DFT results

Q: What does rev-vdW-DF2 give for NH3 adsorbed on Ru(10-15) precovered with 1.8 (Cp) per nm² (1.69 nm² cell) (remark: this method missed its lab check on clean surfaces)?
A: The surface binding energy of the adsorbate, Eb (negative if bound) is -1.05 eV.

Task: estimate the RPBE-D3//r2SCAN+rVV10 result for Ti(NMe2)4 adsorbed on GaN(0001), with OH on three in four of the top Ga atoms and H2O on the rest (coverage 0.95 per nm², intact) (remark: not checked against measurements; the slab has an unscreened polarization field; the surface is metastable, as it has a lower form; at best metastable, as a reacted form is lower in r2SCAN+rVV10).
Answer: adsorption energy, negative when adsorption is favourable -0.72 eV

Task: estimate the rev-vdW-DF2 result for SiCl4 adsorbed on Si-terminated CoSi2(111) precovered with 1.3 iPr-amd per nm² (1.49 nm² cell, iPr-amd: N,N'-diisopropylacetamidinate) (remark: this method missed its lab check on clean surfaces).
Answer: surface binding energy of the adsorbate, Eb (negative if bound) -0.46 eV

Task: estimate the r2SCAN+rVV10//rev-vdW-DF2 result for Mo(CH2CHCH2)Cp(CO)2 adsorbed on Mo(321) precovered with 1.8 CH2CHCH2 per nm² (1.67 nm² cell) (remark: the same calculation in rev-vdW-DF2 missed its lab check on clean surfaces; the layer rearranges into a higher form than its reference, and a lower one may exist; an adsorbate's ring lies on the surface, and has nearly left its metal; the search may have missed a lower arrangement of the layer).
Answer: surface binding energy of the adsorbate, Eb (negative if bound) -5.85 eV

Q: What does RPBE//rev-vdW-DF2 give for surface-bound cyclo-CH2CH2CH2CH2CH2 on Si-terminated, (210)-oriented HfSi (unit cell with b < c < a) (remark: the same calculation in rev-vdW-DF2 missed its lab check)?
A: The surface binding energy of the adsorbate, Eb (negative if bound) is 0.07 eV and the formation energy referenced to gas-phase CH4 and H2 is 4.18 eV.

Task: estimate the RPBE//rev-vdW-DF2 result for Al(C2H5)2(acac) adsorbed on Al/Cu-terminated η2-CuAl(001) (axes b < c < a) (acac: acetylacetonate) (remark: the same calculation in rev-vdW-DF2 missed its lab check).
Answer: surface binding energy of the adsorbate, Eb (negative if bound) -0.29 eV and formation energy relative to Al(s), CH4(g), H2O(g) and H2(g) 7.43 eV

Q: What does r2SCAN+rVV10//rev-vdW-DF2 give for SiH4 adsorbed on Rh(211) precovered with 1.7 hfac per nm² (1.78 nm² cell, hfac: hexafluoroacetylacetonate) (remark: the same calculation in rev-vdW-DF2 missed its lab check on clean surfaces; an adsorbed state may be short-lived; only a state on top of the layer, and a chemisorbed one may have been missed; it may split as it lands; the layer has a lower arrangement that the search missed; the slab's lower magnetic state isn't used)?
A: The surface binding energy of the adsorbate, Eb (negative if bound) is -0.29 eV.

Task: estimate the RPBE//rev-vdW-DF2 result for SiH2Cl2 adsorbed on Co/Si-terminated CoSi(100) precovered with 1.9 (EtCp) per nm² (1.56 nm² cell) (remark: the same calculation in rev-vdW-DF2 missed its lab check on clean surfaces; it may split as it lands).
Answer: surface binding energy of the adsorbate, Eb (negative if bound) -0.48 eV

Q: What does RPBE-D3//r2SCAN+rVV10 give for N2O on C-type (bixbyite) In2O3(111) after fluorination to 3.4 bridging F per square nanometre (coverage 0.56 per nm², intact) (remark: not checked against measurements)?
A: The adsorption energy, negative when adsorption is favourable is -0.25 eV.

Q: What does r2SCAN+rVV10//rev-vdW-DF2 give for CH2CCH2 adsorbed on Ni-terminated δ-Ni2Si(100) (axes b < a < c) precovered with 7.6 Si per nm² (1.05 nm² cell) (remark: the same calculation in rev-vdW-DF2 missed its lab check on clean surfaces)?
A: The surface binding energy of the adsorbate, Eb (negative if bound) is -2.27 eV and the adsorption energy difference from the bare surface (positive if weaker) is -0.30 eV.

Task: estimate the ωB97M-V//r2SCAN+rVV10 result for EtSH adsorbed on bare Si(111), with adatoms and rest atoms (2×2) (coverage 0.65 per nm², intact) (remark: the same calculation in r2SCAN+rVV10 missed its lab check; at best metastable, as a reacted form is lower in r2SCAN+rVV10).
Answer: adsorption energy, negative when adsorption is favourable -0.82 eV

Q: What does r2SCAN+rVV10 give for CF2 adsorbed on hydroxylated monoclinic ZrO2(-111), with 2.3 terminal OH, 2.3 bridging OH and 2.3 H2O per nm² (coverage 0.75 per nm², intact) (remark: not checked against measurements; at best metastable, as a reacted form is lower in r2SCAN+rVV10; a bond of the surface opens)?
A: The adsorption energy, negative when adsorption is favourable is -1.81 eV.

Task: estimate the RPBE//rev-vdW-DF2 result for Al(N(CH3)2)3 adsorbed on Al/Ni-terminated NiAl(110) precovered with 1.2 iPr-amd per nm² (1.64 nm² cell, iPr-amd: N,N'-diisopropylacetamidinate) (remark: the same calculation in rev-vdW-DF2 missed its lab check on clean surfaces).
Answer: surface binding energy of the adsorbate, Eb (negative if bound) 1.32 eV and adsorption energy difference from the bare surface (positive if weaker) 2.07 eV

Q: What does ωB97M-V//r2SCAN+rVV10 give for aniline adsorbed on bare amorphous HfO2 (coverage 0.84 per nm², intact) (remark: not checked against measurements; one small patch, and a learned potential made the glass)?
A: The adsorption energy, negative when adsorption is favourable is -2.27 eV.

Task: estimate the RPBE-D3//r2SCAN+rVV10 result for adsorbed SiH3(NiPr2) on a bare β-Si3N4 (0001) surface (coverage 0.67 per nm², intact) (remark: not checked against measurements; the surface is metastable, as it has a lower form; at best metastable, as a reacted form is lower in r2SCAN+rVV10).
Answer: adsorption energy, negative when adsorption is favourable -1.41 eV